With r2SCAN, we obtain for the monoclinic strontium gallate (001) surface (P2$_1$/c, monoclinic) (3 O termination above O) a surface formation energy of 1.39 J m⁻².
Calculations on the monoclinic GaK$_3$Te$_3$ (100) surface (P2$_1$/c, monoclinic) (KTe termination above K, from the bulk band edges) with r2SCAN+rVV10 yield a conduction band minimum below the vacuum level of 2.34 eV.